Simulation summary

With revPBE+D3(BJ), we obtain for wurtzite mercury selenide a heat of formation of -0.12 eV per atom. In the lab, HgSe (F-43m) shows a formation enthalpy of -10.4 kcal/mol (298 K).
Calculations on Sr2ZrHfO6 [I4/m] with vdW-DF-C09 yield a theoretical Eg of 3.84 eV.
With PBEsol, we obtain for W2MoO9 [Cmmm] (uniaxial strain ∥ [010]: -1.2%) a largest W–ligand distance in the first coordination shell of 1.912 Å and an average lateral strain of 0.167 %.
Calculations on ordered Ge0.375Si0.625 [Amm2] ((100) in-plane biaxial strain of +2%) with GFN1-xTB (tight binding) yield an elastic strain energy of 8.500 meV atom⁻¹ and a half-trace of the in-plane stress tensor (compression negative) of 2.892 GPa.